Simulation summary

V$_{3}$Ni$_{2}$Rh$_{3}$ (Immm) by r2SCAN => resistivity times mean free path along worst axis 30.2 ×10⁻¹⁶ Ω m²
Fe$_{2}$CoSi (Immm) by r2SCAN => resistivity times mean free path along worst axis 13.3 ×10⁻¹⁶ Ω m², spin polarisation of current 53 %
FeNiRh$_{4}$Ga$_{2}$ (P4/mmm) by r2SCAN => resistivity times mean free path along worst axis 22.7 ×10⁻¹⁶ Ω m², spin polarisation of current 76 %
FeNbMo2Se8 (Pmm2) by r²SCAN+rVV10 => resistivity times mean free path along worst axis 290 ×10⁻¹⁶ Ω m², spin polarisation of current 98 %
La$_{3}$Ir$_{2}$ (R-3c) by r2SCAN => resistivity times mean free path along worst axis 34.8 ×10⁻¹⁶ Ω m²
NbAu$_{3}$Zn$_{2}$ (P4/mmm) by r2SCAN => resistivity times mean free path along worst axis 17.6 ×10⁻¹⁶ Ω m²
V$_{5}$MoCr$_{4}$ (P4/mmm) by r2SCAN => resistivity times mean free path along worst axis 25.9 ×10⁻¹⁶ Ω m²
Sc$_{3}$RhPt$_{3}$ (R-3) by r2SCAN => resistivity times mean free path along worst axis 25.0 ×10⁻¹⁶ Ω m²
MoCrRh$_{6}$ (P4/mmm) by r2SCAN => resistivity times mean free path along worst axis 7.79 ×10⁻¹⁶ Ω m², spin polarisation of current 7 %
Hf$_{5}$Rh$_{4}$Zn (P4/mmm) by r2SCAN => resistivity times mean free path along worst axis 24.3 ×10⁻¹⁶ Ω m²
Ti8AgZn3 (P4/mmm) by r2SCAN => resistivity times mean free path along worst axis 24.3 ×10⁻¹⁶ Ω m²
TiNbAs (Pnma) by r2SCAN => resistivity times mean free path along worst axis 23.4 ×10⁻¹⁶ Ω m²
SrY2Ag (P4mm) by r2SCAN => resistivity times mean free path along worst axis 128 ×10⁻¹⁶ Ω m², spin polarisation of current -25 %
Mg$_{2}$Hf$_{2}$Zr (I4/mmm) by r2SCAN => resistivity times mean free path along worst axis 48.3 ×10⁻¹⁶ Ω m²
HoCoSi (Pnma) by r2SCAN => resistivity times mean free path along worst axis 29.4 ×10⁻¹⁶ Ω m²
Hf$_{11}$N$_{12}$ (P-1) by r2SCAN => resistivity times mean free path along worst axis 22.3 ×10⁻¹⁶ Ω m²